| formula | space group | case | method | remark | result |
|---|---|---|---|---|---|
| AgScP2S6 | P-31c | Ag vacancy, in the growth that favours it most | r2SCAN+rVV10 with HSE06 band edges | further charges may be stable | energy of formation for net charge 0 with the electron chemical potential at the VBM 0.33 eV; energy of formation for net charge -1 with the electron chemical potential at the VBM 1.18 eV |
| Au2HfAl | Fm-3m | (100) surface, ending in HfAl over 2 Au | r²SCAN | - | vacuum work function 3.9 eV |
| hexagonal La2O3 | P-3m1 | Au on La's site | HSE | - | charge-state transition level (0/2-) referenced to the VBM 2.21 eV; charge-state transition level (0/2-) under the CBM 3.06 eV; charge-state transition level (2-/4-) referenced to the VBM 4.25 eV; charge-state transition level (2-/4-) under the CBM 1.03 eV |
| HgIn₄As₄Se | R3m, rhombohedral | point defect Se_As, 3a site at x = 0, y = 0, z = 0.05, growth conditions giving the lowest defect formation energy | r2SCAN+rVV10 with HSE06 band edges | Its formation energy is below zero at every Fermi level, so either the crystal takes up this defect in bulk, or a competing phase that would limit it isn't listed | energy of formation for net charge +1 with the electron chemical potential at the VBM -0.51 eV; energy of formation for net charge 0 with the electron chemical potential at the VBM -0.21 eV |
| La₄MgIr (110) | F4̄3m, cubic | La₆Mg₂Ir₂-terminated, with Mg beneath | r²SCAN | - | vacuum work function 2.7 eV |
| hafnium orthosilicate | I4₁/amd, tetragonal | Hᵢ–Vac_Hf pair | PBE0 | - | E_bind for Vac_Hf (q = -2) + Hᵢ (q = +1) -> (Vac_Hf-Hᵢ) (q = -1) (energy cost of separating the pair) 2.65 eV |
| Zr0.938Ni0.062O2 | P21/c | random alloy | r²SCAN | - | average Zr–O bond length 2.16 Å; average Ni–O bond length 2.09 Å |
| Ba₂GdCl₇ (001) | P2₁/c, monoclinic | Cl-terminated, with Ba, Cl and Cl beneath, from the bulk band edges | HSE | - | electron affinity (EA) 1.5 eV |
| Ca3SeS2 | P-3m1 | (10-10) surface, ending in half a plane of CaSe over CaS | r²SCAN | - | specific surface energy 1.1 J m-2 |
| KAlAs₂O₇ (11̄0) | P1̄, triclinic | terminated by 2 O, with 2 O and Al beneath, from the bulk band edges | HSE | - | E_vac − E_VBM 8.7 eV |
| Si₀.₁₀₉Ge₀.₈₉₁ | Fd3̄m, cubic | random alloy | r²SCAN | - | ΔH_mix 4.1 meV atom⁻¹; solid-solution interaction parameter W 0.043 eV per shared site; mass density 5.00 g/cc; volume in excess of the Vegard's law prediction -0.1 % |
| ThCr2Si2-type SrPd₂Sb₂ | - | point defect Vac_Pd (q = 0), Pd-rich conditions | r²SCAN | - | energy of formation 0.8 eV |